{"formula": "ScFe4Ge6", "sg": "Fmm2", "xc": "r²SCAN", "nearest neighbours (Fe–Ge) [Å]": 2.27, "nearest neighbours (Sc–Ge) [Å]": 2.92}